Simulation summary

formula, symmetry, system, functional, result
TaZrHfSe₆, No. 156, -, r2SCAN+D3(BJ), lattice constant a 3.675 Å; lattice constant c 18.60 Å
Bi₂FeO₆, No. 136, "tin atom occupying a bismuth lattice site, 1-in-8 replacement", PBEsol, lattice constant a 4.833 Å; lattice constant c 9.704 Å; mean distance from the doped site to its 6 nearest neighbours 2.105 Å; change in volume per atom -1.947 %
VWCr2, P4/mmm, "Nb substituting for W, 1 in 8", r²SCAN, lattice constant a 4.187 Å; lattice constant c 2.970 Å; mean distance from the doped site to its 8 nearest neighbours 2.586 Å; change in volume per atom 0.454 %
nickel monosilicide (NiSi), -, "(001) thin film, film thickness ~11 Å", PBEsol, lattice constant a 3.376 Å; lattice constant b 5.082 Å; mean distance to the nearest neighbour 2.259 Å; height between the outermost atoms 9.515 Å
Al₅Ga₃As₃Sb₅, No. 8, "germanium atom occupying an arsenic lattice site (site 1 of 3), 1-in-9 replacement", r²SCAN, lattice constant a 7.300 Å; lattice constant b 4.217 Å; lattice constant c 27.92 Å; mean distance from the doped site to its 4 nearest neighbours 2.472 Å; change in volume per atom -0.059 %
La₆CaTe₈, No. 139, -, r²SCAN, lattice constant a 9.155 Å; lattice constant c 12.95 Å
MgPb2Se3, P-3m1, "Br substituting for Se (site 3 of 4), 1 in 18", r²SCAN, lattice constant a 4.149 Å; lattice constant c 21.41 Å; mean distance from the doped site to its 6 nearest neighbours 3.225 Å; change in volume per atom 0.547 %
SnSi₄C₅, No. 160, "phosphorus atom occupying a silicon lattice site (site 1 of 4), doped with 25% phosphorus", r²SCAN, lattice constant a 3.189 Å; lattice constant c 38.59 Å; mean distance from the doped site to its 4 nearest neighbours 1.887 Å; change in volume per atom -0.727 %
Hg₃Cd₅Se₆Te₂, No. 1, "arsenic atom occupying a tellurium lattice site (next to 2 Cd and 2 Hg), 1-in-4 replacement", r²SCAN, lattice constant a 4.359 Å; lattice constant b 9.888 Å; lattice constant c 11.67 Å; mean distance from the doped site to its 4 nearest neighbours 2.586 Å; change in volume per atom -1.537 %
L21 Fe₂MnSi, -, "ruthenium atom occupying an iron lattice site, 1-in-16 replacement", PBEsol, lattice constant a 5.543 Å; mean distance from the doped site to its 8 nearest neighbours 2.455 Å; change in volume per atom 1.289 %
Mn₂YSi, No. 160, -, PBEsol, lattice constant a 3.845 Å; lattice constant c 15.14 Å
GaIn₄P₃Sb₂, No. 119, -, r²SCAN, lattice constant a 4.290 Å; lattice constant c 30.45 Å